Calculations on the initial uptake of HfCl4 after the inhibitor butylphosphonic acid (100 Pa; a layer with a one-molecule gap in each cell wherever it stays) on TiN(111) with a monolayer of O occupying the next N sites and an H:O ratio of 1:3 in that layer, versus amorphous SiO2 with 4.1 OH per nm² (precursor gas at 10 Pa) with transition-state theory on optB88-vdW//r2SCAN+rVV10 (no better than guessing on published processes) (remark: r2SCAN+rVV10 missed its lab check on sticking probabilities; first steps on ideal surfaces, not a film's selectivity; one patch of a glass that a learned potential made; the slab has a lower form; this approach missed its lab check on selectivity; uptake on SiO2 may be too high; uptake on oxidised TiN is rough) yield a log₁₀ of the uptake selectivity ratio, oxidized TiN over SiO2, at 150 °C of 0.0, a log₁₀ of the uptake selectivity ratio, oxidized TiN over SiO2, at 250 °C of 0.0 and a log₁₀ of the uptake selectivity ratio, oxidized TiN over SiO2, at 350 °C of 0.0.